Calculated properties

Task: estimate the WC result for 4H-carborundum (+2% biaxial strain parallel to (0001), zero out-of-plane strain) (remark: doubtful: the result may have an error that comes from the set-up or the analysis).
Answer: m$_e$* 0.34 mₑ
When unstrained SiC (4H, P63mc) is measured, the electron mass is 0.4 m_e (per valley with 3 valleys, used for Richardson constant on (0001)).

Q: What does DFT-HSE06 give for tetragonal lead(II) titanate in No. 99?
A: The calculated bandgap energy is 2.9 eV.

Task: estimate the DFT-PBE result for MoNb$_2$TiN$_4$ in No. 156 (-0.5% (11$\bar{2}$0) biaxial strain).
Answer: calculated bandgap energy 0.0 eV

Q: What does PBE+U give for Ni$_8$Zn$_3$CdO$_{16}$ in No. 115?
A: The E$_f$ is -1.2 eV/atom.

Task: estimate the DFT-PBEsol result for MnIr in No. 123 (under uniaxial strain of +3% in the [110] direction) (remark: doubtful).
Answer: total magnetic moment per atom 0.5 μB per atom

Q: What does DFT-PBEsol give for CuAgTi$_2$ in No. 99?
A: The mean atomic volume is 15 Å³ per atom.

Q: What does DFT-PBEsol give for Ca2AlTaO6 in I4/m?
A: The mean atomic volume is 11 Å³ per atom.

Task: estimate the MACE-MPA-0 (machine-learned potential) result for PtRu3Ge2Si2 in Amm2 (remark: without LO-TO splitting).
Answer: highest phonon wavenumber at q = 0 (without LO–TO splitting) 275 cm⁻¹

Task: estimate the DFT-PBE result for aluminium nitride in No. 216 (+1.6% (110) biaxial strain).
Answer: min. optical phonon freq. at Γ (imag. as negative) 601.7 cm⁻¹, average high-frequency dielectric constant 4.675 and orientationally averaged refractive index in the long-wavelength limit 2.162
In experiments on unstrained AlN (phase not stated), the refractive index is 2.2 (visible light). In experiments on unstrained AlN (zinc blende, F-43m), the electronic permittivity is 4.2.

Task: estimate the CHGNet 0.3.0 (machine-learned potential) result for Al$_3$CuCo in No. 107 (+1% (001) biaxial strain).
Answer: mean atomic volume 13 Å³ per atom

Q: What does MACE-MPA-0 (machine-learned potential) give for SnNbSr$_2$O$_6$ in No. 83 (remark: without LO-TO splitting)?
A: The highest phonon wavenumber at q = 0 (without LO–TO splitting) is 553 cm⁻¹.

Q: What does DFT-r2SCAN give for Ba3CaV4O12 in Pmmm?
A: The total magnetic moment per atom is 0.2 μB per atom.

Q: What does DFT-r2SCAN give for ZrSnO$_3$ in No. 160 (+1% (0001) biaxial strain)?
A: The static k value is 23.

Task: estimate the MS2 result for Sn6C5 in C2/m (remark: doubtful: it includes the strain energy of another functional's geometry).
Answer: E$_f$ 1.1 eV/atom

Task: estimate the r2SCAN+D3(BJ) result for ReMo$_3$S$_4$Te$_4$ in No. 6 (+1.6% (001) biaxial strain).
Answer: longest Re bond length in the first coordination shell 2.913 Å and out-of-plane strain ε$_⊥$ for the (001) orientation -1.428 %

Q: What does PBE+D3(BJ) give for Ta$_2$Hf$_3$Se$_8$Te$_2$ in No. 156 (pressure: 1 GPa)?
A: The mean atomic volume is 23 Å³ per atom.